Simulation summary

According to PBEsol ΔSCF on r²SCAN+rVV10 geometries, a surface Hf atom (bonded to 3 O and 3 F, and to P of the adsorbate; 2.7 Å below the adsorbate-free surface's top heavy atom) beside intact adsorbed PH3 on F/a-HfO2 at 6.7 F atoms nm⁻² (adsorbed at a surface density of 0.84 × 10¹⁴ per cm²) (remark: its lab check passed, but had no case like this; one small patch, and a learned potential made the glass; the surface is metastable, as it has a lower form; its calibration, in a metal, may not carry over; a bond of the surface opens; less sure for a transition metal in a compound) has a binding energy Eb of the hafnium 4f7/2 level with respect to the vacuum level of the surface without adsorbates (calibrated to one measured line) of 22.11 eV.
According to ωB97M-V//ωB97X-D3(BJ), the ligand-exchange pathway from W(CH3)Cl4 + Al(CH3)3 to W(CH3)2Cl3 + Al(CH3)2Cl in the gas phase (remark: not checked against measurements; strong spin-orbit coupling is left out) has a ΔHr(T = 298 K) of -72.5 kJ mol⁻¹, a Gibbs free energy of reaction at 100 °C and 1 bar of -73.6 kJ mol⁻¹, a Gibbs free energy of reaction at 200 °C and 1 bar of -74.3 kJ mol⁻¹, a Gibbs free energy of reaction at 300 °C and 1 bar of -75.1 kJ mol⁻¹ and a Gibbs free energy of reaction at 400 °C and 1 bar of -75.8 kJ mol⁻¹.
At the PBEsol ΔSCF on r²SCAN+rVV10 geometries level, an N atom (in C11H24HfN3; bonded to 2 C and Hf; N-C 1.45 Å, N-Hf 2.12 Å) of reacted HfCp(NMe2)3 (turned into C11H24HfN3 (with H from the slab, on O)) on β-Si3N4(0001) with 6.0 OH and 6.0 NH per nm² (coverage 0.67 per nm²) (remark: not checked against measurements; the surface is metastable, as it has a lower form; other products may be lower) shows a nitrogen 1s core-electron binding-energy shift relative to N bonded to 2 C and Hf in gaseous HfCp(NMe2)3, averaged over 3 such atoms of -0.39 eV.
According to LAK on r²SCAN geometries, a Zn atom (bonded to 4 O; 3.64 Å from the defect) at interstitial H (charge -1; as a hydroxyl; nearest metals Zn at 2.4 Å, In at 2.8 Å, In at 2.9 Å, In at 3.0 Å and In at 3.1 Å) in amorphous InZnO_x (In/Zn = 2/1) (remark: such values missed their lab check; a learned potential made the glass; metals trap two of the electrons, and in HSE06 such forms are almost never as stable as charge +1; the sign means little, as η is near 1) has a C_Q (e²qQ/h) of ⁶⁷Zn of -22.4 MHz.
At the transition-state theory on RPBE//r²SCAN+rVV10 level, the etch step (*O)2SiF2 + H2O(g) → (*O)SiF2(OH) + *OH (H2O breaking the Si-O back bond; once the site has reacted with 2 HF) on bare α-quartz SiO2(0001), closed by siloxane bridges (cell area 1.44 nm²) (remark: r2SCAN+rVV10 missed its lab check on barriers) shows a log10 of the rate in s⁻¹ at which a free site reacts over the barrier with the gas at 1 Torr, 25 °C of -20.2, a log10 of the rate in s⁻¹ at which a free site reacts over the barrier with the gas at 1 Torr, 250 °C of -11.0 and a log10 of the rate in s⁻¹ at which a free site reacts over the barrier with the gas at 1 Torr, 600 °C of -5.9.
At the harmonic transition-state theory on r²SCAN+rVV10//rev-vdW-DF2 level, the reaction Sc(N(CH3)2)3* → Sc(CH3NCH2)(N(CH3)2)2* + H* on Al/Sc-terminated Al3Sc(111) precovered with 10.3 Sc per nm² (2.03 nm² cell) (remark: the same calculation in rev-vdW-DF2 missed its lab check on clean surfaces' barriers; may include the slab's own magnetism; the program warned about an electronic state; may be too fast, as any rise to the separated fragments isn't counted) shows a lg(k_fwd/s⁻¹) at 200 °C of 8.4, a lg(k_fwd/s⁻¹) at 300 °C of 9.1, a lg(k_fwd/s⁻¹) at 400 °C of 9.7 and a reactive sticking coefficient at 300 °C (log10) of 0.0.
According to r2SCAN, an O-on-C substitution next to a S-on-C substitution in 4H-SiC (4H polytype, charge 0, C1 symmetry, local vibrational mode: the only one, an asymmetric Si-O-Si stretch) (remark: the structure may be metastable in r2SCAN) has a ν_harm of 1025 1/cm and a harmonic wavenumber after ¹⁶O → ¹⁸O isotopic substitution of the defect's oxygen of 988 1/cm.
According to RPBE//r²SCAN+rVV10, the reaction Al(CH3)2* → AlCH3* + CH3* (decomposition of an adsorbed fragment; the group's CH3 moves to a surface Si atom that is three or more bonds from its site, and its Al atom bonds to a surface Si atom that is two bonds from its site) at the two atoms of one dimer (Si-Al(CH3)2 and Si-CH3) on otherwise clean Si(001)-2×1 (2.36 nm² cell) (remark: r2SCAN+rVV10 missed its lab check on barriers; a state with two lone dangling bonds may have a lower, spin-polarized form; the reference surface relaxed to a lower form) has an energy barrier of 0.35 eV and an activation energy for the back reaction of 1.01 eV.
At the r²SCAN with HSE06 band edges level, an Au interstitial defect in α-AlF3 (remark: a lower state may be missing; spin-orbit coupling matters here, and is left out; less sure for a partly filled d or f shell; an unsure finite-size correction; the host's gap may be too narrow) shows a (+2/+1) defect level above the top of the valence band of 2.06 eV and a (+2/+1) defect level below the bottom of the conduction band of 8.45 eV.
At the harmonic transition-state theory on r²SCAN+rVV10//rev-vdW-DF2 level, dissociation of one N(CH3)2 ligand from adsorbed Mo((CH3)3CN)2(N(CH3)2)2, giving Mo((CH3)3CN)2(N(CH3)2)* and N(CH3)2*, on Mo(321) at a CH3 precoverage of 5.4 nm⁻² (A = 1.67 nm²) (remark: the same calculation in rev-vdW-DF2 missed its lab check on clean surfaces' barriers; the layer rearranges into a higher form than its reference, and a lower one may exist; an adsorbed state may be short-lived; the barrier may be far too high, as the path may not begin at the reactant's lowest pose; the saddle has no imaginary mode on a rigid slab; the search may have missed a lower arrangement of the layer; may be too fast, as any rise to the separated fragments isn't counted) shows a lg(k_fwd/s⁻¹) at 200 °C of 4.8, a lg(k_fwd/s⁻¹) at 300 °C of 6.2 and a lg(k_fwd/s⁻¹) at 400 °C of 7.1.
According to HSE06-D3(BJ)//r²SCAN+rVV10, the reaction GaCl3(g) → GaCl2* + Cl* (dissociative adsorption; GaCl2 goes to the As atom and Cl to the Al atom) at two bonded surface atoms (bare Al and bare As) on clean AlAs(110) (1.36 nm² cell) (remark: its k-points omit Γ, so the gap may be too wide) has a computed electronic gap of the thin slab model with its surface states prior to the reaction step of 2.20 eV, an energy of the slab's highest occupied state with respect to vacuum prior to reaction of -6.00 eV and a lowest unoccupied energy level of the starting slab with respect to vacuum of -3.80 eV.
According to HISS, Bi on Zn's site in wurtzite ZnO in P63mc (net spin 1 μB at charge +2 and 0 μB at charge +1) (remark: this method missed its lab check) has a (+2/+1) defect level above the top of the valence band of 0.83 eV and a (+2/+1) defect level below the bottom of the conduction band of 2.63 eV.